Calculations on TiCaB4 (space group P6/mmm, no. 191) with PBEsol yield a density of states within about 0.2 eV of the Fermi level of 0.322 states/eV per atom, a shear modulus (Hill average) of 177.0 GPa, a Young's modulus (Hill average) of 400.2 GPa, an elastic constant C11 of 482.1 GPa, an elastic constant C12 of 52.42 GPa and an elastic constant C13 of 52.94 GPa.

With PBEsol, we obtain for GaCoNi2 (space group F-43m, no. 216) (remark: without LO-TO splitting) a highest zone-center phonon frequency of 265 cm-1.

With HSE06, we obtain for ZrAuAl (space group P-6m2) a bulk modulus of 136 GPa.

With PBEsol, we obtain for PbOsTaLi (space group F-43m, no. 216) an elastic constant C44 of 83.79 GPa, a Poisson's ratio (Hill average) of 0.335, a longitudinal speed of sound in a polycrystal of 4.168 km/s, a transverse speed of sound in a polycrystal of 2.074 km/s and an elastic Debye temperature of 274.0 K.

With r2SCAN+D3(BJ), we obtain for AsOF (space group P-1) (at 4 GPa) (remark: without LO-TO splitting) a highest zone-center phonon frequency of 695 cm-1.

With PET-OMAD-S (machine-learned potential), we obtain for Sr4SSe3 (space group P4/mmm) a lowest optical phonon at the zone centre (negative if imaginary) of 48.70 cm⁻¹, a mean lattice thermal conductivity at 300 K of 7.973 W/(m K), a lattice thermal conductivity across the c axis at 300 K of 8.627 W/(m K), a lattice thermal conductivity along the c axis at 300 K of 6.666 W/(m K) and a mean lattice thermal conductivity at 300 K with a single isotope of each element of 8.165 W/(m K).

Calculations on Sc2Tl2SSe3 (space group P3m1) with r²SCAN (remark: without LO-TO splitting) yield a highest zone-center phonon frequency of 316 cm-1.

With r²SCAN, we obtain for Ca4La3YZn4 (space group Cm) a density of states within about 0.4 eV of the Fermi level of 0.918 states/eV per atom, a highest zone-centre vibration of the computed cell of 191.4 cm⁻¹ and an energy of mixing from CaLaZn and CaYZn in the I4mm structure of 8.173 meV/atom.